Simulation summary

With RPBE//r2SCAN+rVV10, we obtain for the etch reaction LaF3(s) + HI(g) → LaF2I(g) + HF(g) of LaF3 (bulk) (P-3c1) (remark: only r2SCAN+rVV10 has a lab check's verdict) a net reaction energy per atom removed of 2.44 eV.

With PBEsol (partly with r2SCAN force constants) + T-matrix and Boltzmann transport, we obtain for a germanium atom occupying a zinc lattice site in B4 ZnO (net charge +2 per defect, number density 1 x 10^20/cm^3, scattering by free charge carriers excluded) (remark: the same calculation in r2SCAN missed its lab check on dopants that give free carriers; the defect's scattering is probably a little low) a lattice thermal conductivity perpendicular to the c axis at 300 K of 35.7 W m⁻¹ K⁻¹ and a κL ∥ c at 300 K of 38.3 W m⁻¹ K⁻¹.

Calculations on F-doped amorphous Ga-Zn-O (one F_O, Ga:Zn = 2:1) (on a threefold-coordinated O site with Ga neighbors at 1.87, 1.90 and 1.94 Å in the pristine host) with DD-PBE0 (remark: a learned potential made the glass; not checked against measurements; one site in one model) yield a transition level ε(+/-) measured down from the CBM of 0.68 eV.

Calculations on WOI2 adsorbed on W(110) with rev-vdW-DF2 (remark: some starts fell apart, so it may be short-lived) yield a ΔZPE of adsorption of 0.02 eV, a sum of net atomic Bader charges over the adsorbate of -1.11 e, an adsorption-induced work function change at a coverage of one adsorbate per 1.14 nm² of -0.45 eV and a largest harmonic frequency of the adsorbed species of 689 cm-1.

Calculations on the reaction Al(CH3)Cl2* → Al(CH3)Cl* + Cl* on Ru(0001) with harmonic transition-state theory on r2SCAN+rVV10//rev-vdW-DF2 (remark: the same calculation in rev-vdW-DF2 missed its lab check on barriers; the path may not begin at the reactant's pose; no saddle, as the path falls straight to the products) yield a log10 kb (s⁻¹ per site, unit coverages) at 300 °C of 10.2 and a log10 of the reaction probability per gas-surface collision at 300 °C of 0.0.

Calculations on the 98 O atoms in amorphous In-Ga-Zn oxide (In:Ga:Zn = 3:1:1) (defect-free, quenched sample 2) with r²SCAN (remark: not checked against measurements; a learned potential made the glass) yield an average initial-state O 1s binding energy shift of the 9 atoms bonded to 3 In and 1 Zn, relative to the average over all O atoms of -0.11 eV, an O 1s XPS binding energy shift from the all-O average (initial-state approximation, mean of the 14 sites coordinated to 4 In) of -0.01 eV, an average initial-state O 1s binding energy shift of the 3 atoms bonded to 1 In and 2 Ga, relative to the average over all O atoms of 0.01 eV, an average initial-state O 1s XPS chemical shift from the overall mean binding energy for the 3 atoms coordinated to 1 In, 1 Ga and 1 Zn of -0.10 eV and an average initial-state O 1s XPS chemical shift from the overall mean binding energy for the 5 atoms coordinated to 1 In, 1 Ga and 2 Zn of 0.17 eV.

Calculations on the prereaction complex for Si(OCH3)3(CH2CH2CH3)(g) + SiH(OSiH3)3(g) → SiH(OCH3)2(CH2CH2CH3)(g) + Si(OCH3)(OSiH3)3(g) (singlet; second reactant: a molecular model of a hydride; surface modeled: silica) with ωB97X-D3(BJ) yield an entropy relative to the separated reactants at 298 K and 1 bar of -204.8 J/(mol K) and a sum of Hirshfeld atomic charges Σq over the fragment from reactant 1 of 0.13 e.

Calculations on the reaction O-MoCl4* + AlEt3 → O-MoEtCl3* + AlEt2Cl (ligand swap with a co-reactant; following O-H* + MoCl5 → O-MoCl4* + HCl; the grafted Mo is bonded to one O of the surface) on α-cristobalite SiO2(101) with 4.9 single silanols per nm² (1.63 nm² cell) with r2SCAN+rVV10 (remark: not checked against measurements) yield a binding energy before reaction (negative if bound) of -1.58 eV, a ΔE_rxn from the separated reactants to the separated products of -1.04 eV, a reaction energy for the lowest-energy site found, between separated reactants and separated products of -1.09 eV, a reaction energy from separated reactants to adsorbed products, before desorption of -2.39 eV and a desorption energy E_des (gaseous product) of 1.35 eV.

Calculations on one Zr atom on free-standing monolayer h-BN with a divacancy with rev-vdW-DF2 on r2SCAN+rVV10 geometries (remark: the same calculation in r2SCAN+rVV10 missed its lab check; an electronic state is unsure) yield an ETS − E_free atom for penetration through the sheet of -7.87 eV and an energy relative to an adatom on the pristine sheet at the transition state for passing through of -6.78 eV.

With HSE06, we obtain for S on O's site in monoclinic HfO2 (P21/c) (on the 4e site with 3 Hf + 1 O neighbours at a mean 2.19 Å) a minimum S–Hf interatomic distance in charge state 0 of 2.36 Å, a S displacement from the ideal lattice site, charge state 0 of 0.73 Å, a minimum S–Hf interatomic distance in charge state -2 of 2.37 Å and a S displacement from the ideal lattice site, charge state -2 of 1.16 Å.

With rev-vdW-DF2, we obtain for the band of the Sb-H stretch of SbH2 bonded to Ge (2 modes per cell) at the reacting site after the step SbH3(g) → SbH2* + H* (at the two atoms of one dimer (bare Ge and bare Ge)) on otherwise H-passivated Si(001)-(2×1) surface (cell covering 2.4 square nanometres) (remark: the product may have lower forms) a harmonic band position averaged over modes with intensities as weights of 1847 cm-1.

Calculations on an In atom (bonded to 6 O; 3.83 Å from the defect) at an O vacancy holding two H (charge 0; as two H on metals; the missing O was bonded to 2 Ga and 1 Zn; nearest metals Ga at 1.9 Å, Zn at 2.1 Å, Ga at 2.2 Å, In at 3.4 Å and Ga at 3.7 Å) in amorphous InGaZnO4 of low density (5.24 g/cm³) with r²SCAN (remark: not checked against measurements; a learned potential made the glass; with the core hole its sign may differ) yield an initial-state In 1s binding energy relative to the average for indium in the defect-free film of -0.05 eV and an initial-state chemical shift of the In 1s XPS binding energy from the same atom's defect-free value of 0.02 eV.

Calculations on the reaction CH3CHCH2* → CH3CHCH* + H* on N/Ti-terminated TiN(100) with harmonic transition-state theory on RPBE//rev-vdW-DF2 yield a log10 kb (s⁻¹ per site, unit coverages) at 300 °C of 9.8 and a log10 of the reaction probability per gas-surface collision at 300 °C of -16.5.

With r²SCAN, we obtain for a Zn atom (bonded to 4 O; 3.65 Å from the defect) at interstitial H (charge -1; as H on metal; nearest metals Zn at 1.7 Å, Zn at 1.7 Å, In at 2.8 Å, Ga at 3.0 Å and Zn at 3.4 Å) in amorphous In-Ga-Zn oxide (In:Ga:Zn = 1:1:4) (remark: such values missed their lab check; a learned potential made the glass; usually not the lowest form at this charge; the sign means little, as η is near 1) a ⁶⁷Zn quadrupolar coupling constant C_Q of -15.7 MHz and a ηQ of 0.98.

Calculations on AlN (wurtzite), Y content 16.7% of cation sites (fully relaxed, single Al40Y8N48 SQS) with GGA-PBEsol (remark: not checked against measurements) yield a lattice constant a of 3.230 Å and a lattice constant c of 5.072 Å.

With PBE0-D3(BJ)//ωB97X-D3(BJ), we obtain for gas-phase silyl group transfer between TiI4 and Si2H6 producing Ti(SiH3)I3 and SiH3I (remark: not checked against measurements) a ΔH_rxn at 298 K of 79.9 kJ/mol.

Calculations on TiO2 with a rutile-type crystal structure ((111) film strained 25% of the way to the lattice of RhO2, space group Imma, the ideal rutile cell's axes a ≤ b) with GGA-PBEsol (remark: not checked against measurements; its symmetry isn't settled) yield an a of 4.579 Å, a b of 4.579 Å, a lattice parameter c of 2.946 Å, a volume per f.u. of 30.88 Å^3 and a largest absolute difference between a cell angle and 90° of 0.4 °.

Calculations on La/Nb co-doped tetragonal ZrO2 (P42/nmc) with 3.12% La and 3.12% Nb on the cation sites (fully relaxed, single Zr30LaNbO64 SQS) with GGA-PBEsol (remark: not checked against measurements) yield a pseudocubic short-axis length of 5.082 Å, an intermediate axis length of the pseudocubic unit cell of 5.090 Å and a longest pseudocubic lattice constant of 5.198 Å.

With GGA-PBEsol, we obtain for wurtzite AlN co-doped with Mg (16.7% of cation sites) and Hf (16.7% of cation sites) ((0001) thin film under 0% biaxial strain, one quasirandom Al32Mg8Hf8N48 supercell, monodomain state) (remark: not checked against measurements) a 33 component of the piezoelectric stress tensor e of 2.45 C/m², a 31 component of the piezoelectric stress tensor e of -0.70 C/m², a 15 component of the piezoelectric stress tensor e of -0.30 C/m² and an e31,f of -2.10 C/m².

With r²SCAN, we obtain for TaNi2 (I4/mmm, #139) (remark: the lattice has imaginary phonons at 295 K in one or more functionals) an a of 3.145 Å and a lattice parameter c of 7.827 Å. Measurements on TaNi2 (I4/mmm) find a = 3.16, c = 7.95 Å (Cr2Al type, X-ray powder diffraction).

Calculations on interstitial N in β-MoSi2 (P6222) with r²SCAN (remark: this charge state isn't settled) yield a minimum N–Si interatomic distance in charge state -3 of 1.71 Å.

Calculations on the aqueous cleavage of the Si-Si bond of Si(OH)-Si at a corner of a ten-atom cage cut from silicon and capped with H, as on a (111) face (a cluster model of silicon) by water (+3 explicit H2O, pure H2O, direct, no adduct, not the lowest path found) with r2SCAN-D4/SMD//B3LYP-D4 (remark: this method missed its lab check) yield a maximum Gibbs energy rise from the reactants or any minimum to a later transition state at 25 °C of 92.6 kJ/mol.

With r2SCAN + Boltzmann transport with a constant mean free path, we obtain for LaMgAg (P-62m, #189) (r²SCAN geometry) (remark: this method missed its lab check) a Hall carrier density at 295 K from the absolute value of the average Hall coefficient of 3.12 ×10²² cm⁻³ and a Hall mobility per nanometre of carrier mean free path (T = 295 K) of 1.22 cm² V⁻¹ s⁻¹.

With r2SCAN+rVV10, we obtain for the reaction Si-N + NH3 → Si-NH2 + H-N of one molecule with one Si-N bond in Si2N2O glass (for one 1.79 Å Si–N bond chosen for its low-energy transition state, attacked Si coordinated by 4 N, leaving N by 3 Si, Si–N–Si angles 93° and 156° to that bond) (remark: this method missed its lab check on reaction energies; a learned potential made the glass) a reaction energy relative to the gas-phase molecule and the pristine glass (negative = exothermic) of -0.62 eV.